Calculated properties

InCu2Ga3O6 (C2/m) by r2SCAN+D3(BJ)-ATM -> ΔH_f -1.48 eV per atom
MoRhNi (P63/mmc) by DFT-HSE06 (remark: doubtful) -> ΔH_f 0.11 eV per atom
ZrNbSn2Sb2 (P4mm) by r2SCAN+SOC -> ΔH_f -0.35 eV per atom
Ba8PdPtP2 (C2/m) by DFT-HSE06 -> ΔH_f -0.76 eV per atom